## a-HfO$_2$ with a surface OH coverage of 6.7 per nm², reaction Hf(NMe2)4 → HfC8H24N4(H)* (in which the surface's O-H bond parts, with what it took from the surface in brackets; Hf(NMe2)4 = tetrakis(dimethylamido)hafnium) at a full inhibitor layer of hexanethiol (bound by HexSH + OH* → C6H13S* + H2O; 4.2 per nm²), simulation cell cross-section 1.19 nm²
rev-vdW-DF2//r2SCAN+rVV10 results
remark: not checked against measurements; one patch of a glass that a learned potential made
apparent barrier (transition state vs. separated reactants): 1.44 eV
ΔE‡ (from the adsorbed state): 2.07 eV
ΔE$_{TS}$, inhibited minus uninhibited surface, each at its best site: 3.31 eV

## amorphous Si$_3$N$_4$ surface with 4.3 NH$_2$ nm⁻² and 4.3 NH nm⁻², reaction Ru(chd)(CO)3 → Ru(chd)(CO)2* + CO (Ru(chd)(CO)3 = tricarbonyl(1,3-cyclohexadiene)ruthenium) at a full inhibitor layer of acetylacetone (enol) (bound by Hacac + NH2* → C5H7O2* + NH3; 3.4 per nm²), simulation cell cross-section 1.16 nm²
optB88-vdW//r2SCAN+rVV10 results
remark: not checked against measurements; from a constrained structure, not a true saddle; its edge-sharing tetrahedra may be unusually reactive; one patch of a glass that a learned potential made; the slab has a lower form
apparent barrier (transition state vs. separated reactants): 4.83 eV
ΔE‡ (from the adsorbed state): 5.62 eV
ΔE$_{TS}$, inhibited minus uninhibited surface, each at its best site: 4.20 eV

## a-SiO$_2$ with a surface OH coverage of 4.1 per nm², reaction O-H* + Ru(tmm)(CO)3 → O-Ru(CO)3(tmm·H)* (Ru(tmm)(CO)3 = tricarbonyl(trimethylenemethane)ruthenium) at a full inhibitor layer of (dimethylamino)trimethylsilane (bound by SiMe3(NMe2) + H* → SiC3H9* + C2H7N; 2.8 per nm²), simulation cell cross-section 1.45 nm²
optB88-vdW//r2SCAN+rVV10 results
remark: not checked against measurements; an unconfirmed saddle; one patch of a glass that a learned potential made; the slab has a lower form
apparent barrier (transition state vs. separated reactants): 2.21 eV
ΔE‡ (from the adsorbed state): 2.93 eV
ΔE$_{TS}$, inhibited minus uninhibited surface, each at its best site: 2.31 eV

## a-TiO$_2$ with a surface OH coverage of 4.1 per nm², reaction Ru(tmm)(CO)3 → Ru(tmm)(CO)2* + CO (Ru(tmm)(CO)3 = tricarbonyl(trimethylenemethane)ruthenium) at a full inhibitor layer of 3-hexyne (bound by hexyne + H* → C6H11*; 2.7 per nm²), less one molecule per cell,, simulation cell cross-section 1.46 nm²
ωB97M-V//r2SCAN+rVV10 results
remark: not checked against measurements; an unconfirmed saddle; one patch of a glass that a learned potential made
apparent barrier (transition state vs. separated reactants): 0.83 eV
ΔE‡ (from the adsorbed state): 1.61 eV

## clean ruthenium (0001) surface, reaction [C5H14NSi]* + RuCp2 → C5H5* + [C5H14NSi]Ru(C5H5)* (RuCp2 = bis(cyclopentadienyl)ruthenium) at a full inhibitor layer of (dimethylamino)trimethylsilane (bound by SiMe3(NMe2) → SiC5H14N* + ½ H2; 1.9 per nm²), simulation cell cross-section 1.57 nm²
rev-vdW-DF2//r2SCAN+rVV10 results
remark: not checked against measurements; from a constrained structure, not a true saddle
apparent barrier (transition state vs. separated reactants): 2.91 eV
ΔE‡ (from the adsorbed state): 3.39 eV

## clean copper (111) surface, reaction Ru(EtCp)2 → Ru(EtCp)* + EtCp* (Ru(EtCp)2 = bis(ethylcyclopentadienyl)ruthenium) at a full inhibitor layer of benzotriazole (bound by benzotriazole → C6H4N3* + ½ H2; 4.7 per nm²), simulation cell cross-section 1.48 nm²
optB88-vdW//r2SCAN+rVV10 results
remark: not checked against measurements; a surface atom is drawn up, over an unknown barrier; from a constrained structure, not a true saddle
apparent barrier (transition state vs. separated reactants): 3.35 eV
ΔE‡ (from the adsorbed state): 4.11 eV
ΔE$_{TS}$, inhibited minus uninhibited surface, each at its best site: 3.58 eV

## amorphous Al2O3 with 7.2 F per nm², reaction F* + HfCl4 → Cl* + HfFCl3, 1.11 nm² cell
HSE06-D3(BJ)//r2SCAN+rVV10 results
remark: r2SCAN+rVV10 missed its lab check on barriers; a higher saddle may lie on the way; a lower path may exist; one patch of a glass that a learned potential made; other bonds change too; the saddle may be that of another motion; the slab has a lower form
apparent barrier (transition state vs. separated reactants): -0.82 eV

## clean molybdenum (110) surface, reaction MoCl5 → MoCl4* + Cl* at a full inhibitor layer of butanoic acid (bound by nPrCOOH → C4H7O* + O* + ½ H2; 3.9 per nm²), simulation cell cross-section 1.54 nm²
optB88-vdW//r2SCAN+rVV10 results
remark: not checked against measurements; the inhibitors move aside, over an unknown barrier; the top may be a constrained point on the way into the layer
apparent barrier (transition state vs. separated reactants): -1.06 eV

## clean tungsten (110) surface, reaction Mo(C6H6)2 → C12H11Mo* + H* (by C-H scission), simulation cell cross-section 1.13 nm²
r2SCAN+rVV10 results
remark: this method missed its lab check on barriers; a structure isn't fully relaxed; crowded by its periodic images
apparent barrier (transition state vs. separated reactants): -3.85 eV

## clean (100)-oriented TiN surface, reaction MoF6 → MoF6* (between the inhibitors) at a full inhibitor layer of aniline (bound by aniline → C6H6N* + ½ H2; 4.5 per nm²), less one molecule per cell,, simulation cell cross-section 1.78 nm²
rev-vdW-DF2//r2SCAN+rVV10 results
remark: not checked against measurements; the top may be a constrained point on the way into the layer
apparent barrier (transition state vs. separated reactants): -1.03 eV

## hydroxylated m-ZrO$_2$($\bar{1}$11), bridging OH coverage 4.5 nm⁻², reaction O-H* + MoOCl4 → O-MoOCl3* + HCl, simulation cell cross-section 1.33 nm²
optB88-vdW//r2SCAN+rVV10 results
remark: r2SCAN+rVV10 missed its lab check on barriers; a lower path may exist
apparent barrier (transition state vs. separated reactants): -1.78 eV

## amorphous phase of Y$_2$Si$_2$O$_7$, reaction Si-O + H2O → Si-OH + H-O of one molecule with one Si-O bond, mean from a sample of 2 typical bonds
r2SCAN on r2SCAN+rVV10 geometries results
remark: barely checked against measurements; a learned potential made the glass; probably about 0.2 eV too low, to judge by coupled cluster on molecules; the search is unsure in glasses with a metal; many such bonds gave no path; the molecule may have easier ways to react; at some sites a higher saddle may lie on the way
ΔE‡ (relative to the separated gas molecule and glass): 1.61 eV

## H-saturated 4H-SiC(11$\bar{2}$0), reaction SiH2(g) + H* → SiH3* (insertion in a surface bond) at a surface Si atom, periodic surface cell, 1.07 nm²
ωB97M-V//r2SCAN+rVV10 results
remark: not checked against measurements; a structure isn't fully relaxed
apparent activation energy (TS relative to the separated reactants): -0.68 eV